Formula & Space group & System & Theory & V/N [Å^3/atom] \\
\hline
SnTiHfO$_{6}$ & P312 & at p = 1.5 GPa & PBEsol & 11 \\